First-principles data

Task: estimate the RPBE//rev-vdW-DF2 result for the reaction Si2H6* → 2 SiH3* on Si-terminated CoSi2(111) precovered with 3.6 CO per nm² (1.12 nm² cell) (remark: the reactant is unbound in this method, so this means little).
Answer: activation energy (Ea) relative to the adsorbed reactant state 1.50 eV

Task: estimate the r2SCAN+rVV10 result for the reaction Si-CH3 + H2 → Si-H + CH4 of one molecule with one Si-CH3 bond in organosilicate glass (SiCOH) with CH3/Si = 1/3 (Si30C10O55H30 model) (a single typical 1.83 Å bond between the attacked Si (bound to 3 O, 1 C) and the leaving C (bound to 3 H, 1 Si, angles to the bond 109°, 111°, 113°)) (remark: barely checked against measurements; the glass is a bond-switching model; other bonds change too; probably about 0.2 eV too low, to judge by coupled cluster on molecules).
Answer: ETS (vs. free gas + empty glass) 2.93 eV and ETS − E(lowest state of the molecule beside the bond) 3.00 eV